Computed values

According to PBEsol on r2SCAN+rVV10 geometries, a zero-bias junction of FE HfO<sub>2</sub>(001) (Pca2_1) with Ti-terminated TiN(111) on both sides (8 cation planes thick, rock-salt TiN strained to fit the film, abrupt single-domain model, polarization counted from cubic fluorite, with 1/2 O added for each outermost cation at its top interface, polarized away from the top interface) (remark: not checked against measurements; includes any change in the interface's reconstruction) has an energy relative to the stoichiometric interface (O<sub>2</sub> reference at 0 K, uncorrected) of -5.42 eV per O added.